DFT results

## Ba2MgB2O6 in R-3m, Ga substituting for B, 1 in 8
DFT-r2SCAN results
lattice constant a: 5.423 Å
lattice constant c: 16.53 Å
mean distance from the doped site to its 3 nearest neighbours: 1.747 Å
change in volume per atom: 2.446 %

## La9In3O2 in P-3m1, No. 164
DFT-r2SCAN results
lattice constant a: 7.229 Å
lattice constant c: 8.871 Å

## ordered CdSnP0.5As1.5 in C2, No. 5, Cd-site Ga, 1 in 8
DFT-r2SCAN results
lattice constant a: 13.31 Å
lattice constant b: 6.089 Å
lattice constant c: 6.071 Å
mean distance from the doped site to its 4 nearest neighbours: 2.486 Å
change in volume per atom: -0.468 %

## ordered AgCd0.5Zn1.5GaS4 in P1, No. 1, S-site Cl (site 2 of 8), 1 in 16
DFT-HSE06 results
lattice constant a: 6.470 Å
lattice constant b: 6.833 Å
lattice constant c: 7.937 Å
mean distance from the doped site to its 4 nearest neighbours: 2.641 Å
change in volume per atom: 1.817 %

## InAl2P3 in R3, No. 146, Al-site Ge (site 1 of 2), 1 in 16
DFT-HSE06 results
lattice constant a: 6.852 Å
lattice constant c: 19.64 Å
mean distance from the doped site to its 4 nearest neighbours: 2.428 Å
change in volume per atom: 0.363 %

## Mg2CuAl, (0001) film, about 13 Å thick (on the ordered crystal's own axes)
DFT-PBEsol results
lattice constant a: 4.350 Å
mean distance to the nearest neighbour: 2.649 Å
height between the outermost atoms: 11.17 Å

## copper niobate in P-1, No. 2, Cu-site Ag, 1 in 4
DFT-r2SCAN results
remark: not the ground state
lattice constant a: 3.843 Å
lattice constant b: 5.185 Å
lattice constant c: 6.535 Å
mean distance from the doped site to its 4 nearest neighbours: 2.139 Å
change in volume per atom: 1.498 %

## Fr3TeSe in P3, No. 143
DFT-PBEsol results
lattice constant a: 9.712 Å
lattice constant c: 5.886 Å

## TaMo in Pmmm, No. 47
DFT-r2SCAN results
lattice constant a: 3.214 Å
lattice constant b: 4.493 Å
lattice constant c: 9.241 Å
density: 13.78 g/cm³
mean distance to the nearest neighbour: 2.762 Å
shortest distance between two atoms: 2.759 Å

## chalcopyrite copper aluminum ditelluride, Cu-site Ti, 1 in 8
DFT-r2SCAN results
lattice constant a: 6.087 Å
lattice constant c: 12.07 Å
mean distance from the doped site to its 4 nearest neighbours: 2.747 Å
change in volume per atom: 2.000 %

## Zr3Fe2Ir in P4/mmm, No. 123, Ir-site Cu, 1 in 4
DFT-PBEsol results
lattice constant a: 3.172 Å
lattice constant c: 9.554 Å
mean distance from the doped site to its 8 nearest neighbours: 2.793 Å
change in volume per atom: -0.505 %

## monoclinic WO3 in P21/c, In substituting for W (site 2 of 2), 1 in 8
DFT-PBEsol results
lattice constant a: 7.786 Å
lattice constant b: 7.690 Å
lattice constant c: 10.96 Å
change in volume per atom: 5.145 %